α-gallium sesquioxide, Mg replacing Ga (Mg_Ga), +1 charge state, 1 × 10²⁰ defects per cm³, excluding phonon scattering by free carriers | HSE06 (partly with r2SCAN force constants) + T-matrix and Boltzmann transport (remark: the same calculation in r2SCAN missed its lab check on dopants that give free carriers; the defect's scattering is probably a little low) | κL (⊥ c, 300 K) 12.2 W m-1 K-1 | lattice contribution to the thermal conductivity in the c direction at room temperature 13.5 W m-1 K-1
zinc-blende carborundum, Br replacing C (Br_C), +1 charge state, 1 × 10²⁰ defects per cm³, excluding phonon scattering by free carriers | PBEsol (partly with r2SCAN force constants) + T-matrix and Boltzmann transport (remark: the same calculation in r2SCAN missed its lab check on dopants that give free carriers; the defect's scattering is probably a little low; may not be converged in the phonon mesh; from a small supercell, whose images affect the defect strongly) | lattice thermal conductivity at room temperature with defect scattering from force-constant changes only 246 W m-1 K-1
wurtzite ZnO (space group P63mc), Cr on Zn's site, charge +2, 2 unpaired electrons, no free-carrier scattering, 1e20 defects/cm³, averaged over directions | r2SCAN + T-matrix and Boltzmann transport (remark: this method missed its lab check on dopants that give free carriers; the defect's scattering is probably a little low; leaves out scattering by the defect's spin or reorientation) | lattice thermal conductivity at room temperature with defect scattering from force-constant changes only 36.5 W m-1 K-1